First-principles data

Formula	Case	Method	Remark	Theoretical Eg [eV]
(Al, Cl) co-doped rutile TiO2 with 1 Al replacing Ti and 1 Cl replacing O in 16 formula units	stress-free Cm structure, most stable atomic arrangement found	HSE06 on r²SCAN+rVV10 geometries	not checked against measurements; the rutile cell can't hold a distortion that may lower it	3.52